Calculated properties

amorphous Al2O3 between W(110) electrodes, mean line of the regular W atoms inside the electrode in a stack / PBEsol on r2SCAN geometries (remark: one small model of the interface; the stack has a lower, rebuilt form) / RMS deviation of per-atom initial-state W 4f shifts from their mean: 0.02 eV